r²SCAN predicts that Si3C2Ge [Cm, No. 8] ((001) biaxial strain, ε_∥ = +1.5%, ε_⊥ = 0) (remark: doubtful) has an energy relative to the unstrained cell of 5.463 meV/atom.